Calculated properties

## Mn₂Co₃Al (Cmmm, #65)
r²SCAN results
shear modulus μ: 102 GPa
Young modulus: 248 GPa